DFT results

oxygen vacancy with 2 incorporated chlorine atoms near the interface of amorphous SiO2 on amorphous InGaZnO4, depth in a-InGaZnO4 = 0.8 Å, relative to interface 1 | HISS (remark: one site in one model; a metastable level in HSE06; includes a wider rearrangement of the stack; the same calculation in HSE06 missed its lab check) | thermodynamic transition level ε(+1/0) relative to the valence band maximum of amorphous InGaZnO4 1.54 eV
gas-phase reaction HfCp(NMe2)3 → Hf(NMe2)3 + Cp | a collision-limit estimate on r2SCAN-D4//PBE0-D3(BJ) (remark: not checked against measurements) | log10 of the upper-bound first-order rate constant (s⁻¹) in the high-pressure limit at 200 °C -23.0 | log10 of the upper-bound first-order rate constant (s⁻¹) in the high-pressure limit at 300 °C -15.5 | log10 of the upper-bound first-order rate constant (s⁻¹) in the high-pressure limit at 400 °C -10.2